First-principles data

We ran GGA-PBE on substitutional Sb (site 2 of 2) in R8 Si (1 of 32 replaced) (remark: doubtful) and found that its substitutional energy is 0.9 eV. When Ga substituting for Si (site 3 of 5) in PbSi$_5$C$_6$ in Cm (1 of 10 replaced) is calculated with GGA-PBEsol, the substitutional energy is 1.8 eV. When Lu substituting for Y in Y-Al compound YAl$_2$ in Fd-3m (1 of 8 replaced) is calculated with rev-vdW-DF2 (remark: doubtful: it includes the strain energy of another functional's geometry), the substitutional energy is 0.2 eV. We ran PET-OMAD-S (machine-learned potential) on Ta substituting for Nb in Hf$_2$NbN$_3$ (hafnium niobium nitride) in P-3m1 (1 of 4 replaced) and found that its substitutional energy is 0.1 eV. We ran GGA-PBEsol on N substituting for O (site 2 of 3) in Al$_2$O$_3$ (aluminum oxide) in R3m (1 of 21 replaced) and found that its substitutional energy is 5.7 eV. When Cl substituting for B in MoAlB MAB phase (1 of 10 replaced) is calculated with r2SCAN+D3(BJ), the substitutional energy is 6.6 eV. When In substituting for Ge (4-fold site) in gamma-Ge$_3$N$_4$ in Fd-3m (1 of 12 replaced) is calculated with GGA-PBE, the substitutional energy is 2.0 eV. We ran GGA-PBEsol on Zr substituting for Hf in HfTiO$_4$ (hafnium titanium oxide) in P2$_1$2$_1$2 (1 of 4 replaced) (remark: doubtful: two programs disagree under PBEsol) and found that its substitutional energy is 0.4 eV. We ran GGA-PBE on In substituting for Ca in CaCdF$_4$ (calcium cadmium fluoride) in R-3m (1 of 4 replaced) and found that its substitutional energy is 5.8 eV. When Cl substituting for O in CsAgO in I4/mmm (1 in 12) is calculated with PBE+D3(BJ) (remark: doubtful: it includes the strain energy of another functional's geometry), the substitutional energy is 1.2 eV. We ran PET-MAD-S 1.6 (machine-learned potential) on Si substituting for C in Nb$_5$C$_2$N$_3$ in P-6m2 (1 of 8 replaced) and found that its substitutional energy is 2.6 eV. When Ga substituting for Zn (site 1 of 2) in Mg$_2$ZnO$_3$ (magnesium zinc oxide) in P3m1 (1 of 6 replaced) is calculated with DFT-LDA, the substitutional energy is 0.1 eV. When Sb substituting for Cd in CdZnTe$_2$ (cadmium zinc telluride) in R3m (1 of 7 replaced) is calculated with GGA-PBEsol (remark: doubtful: it includes the strain energy of another functional's geometry), the substitutional energy is 2.3 eV. When Ru substituting for Co in MnCoB$_4$ (manganese cobalt boride) in Pmm2 (1 of 4 replaced) is calculated with r²SCAN (remark: doubtful: it includes the strain energy of another functional's geometry), the substitutional energy is -0.4 eV. We ran GGA-PBEsol on Hf substituting for La (site 1 of 3) in Cs3La3Si2I4 in Cc (1 in 6) (remark: doubtful: it includes the strain energy of another functional's geometry) and found that its substitutional energy is 2.1 eV. We ran GGA-PBE on Pb substituting for In in InGa2N3 in P63mc (1 in 6) (remark: doubtful: it includes the strain energy of another functional's geometry) and found that its substitutional energy is 2.2 eV. When I substituting for S in Hf2SSe3 in P3m1 (1 in 4) is calculated with PBE+D3(BJ), the substitutional energy is 0.8 eV. When Bi substituting for Si in 2H-SiC in P6$_3$mc (1 of 18 replaced) is calculated with WC (remark: doubtful: it includes the strain energy of another functional's geometry), the substitutional energy is 6.6 eV. When Ga substituting for Zn (site 1 of 2) in ZnCdSe$_2$ (zinc cadmium selenide) in P3m1 (1 of 8 replaced) is calculated with PET-OMat-S (machine-learned potential), the substitutional energy is 0.7 eV. We ran DFT-LDA on vanadium substituting for Nb in NbWS$_2$Se$_2$ in P-6m2 (1 of 4 replaced) (remark: doubtful: it includes the strain energy of another functional's geometry) and found that its substitutional energy is 0.3 eV. We ran PET-MAD-S 1.6 (machine-learned potential) on Ga substituting for Cd in CdHgS$_2$ (cadmium mercury sulfide) in R3m (1 of 7 replaced) and found that its substitutional energy is -0.1 eV. When Al substituting for Pt in Co-Pt-Ni compound CoPtNi in P3m1 (1 of 9 replaced) is calculated with r²SCAN (remark: doubtful: it includes the strain energy of another functional's geometry), the substitutional energy is -1.5 eV. We ran PET-OMAD-S (machine-learned potential) on Bi substituting for Ge in GeSb$_2$Te$_4$ in R-3m (1 of 4 replaced) and found that its substitutional energy is -0.3 eV. When Cu substituting for Pt (next to 2 Li and 10 Pt) in Li-Pt compound LiPt$_7$ in Fm-3m (1 of 28 replaced) is calculated with GGA-PBEsol (remark: doubtful), the substitutional energy is 0.1 eV.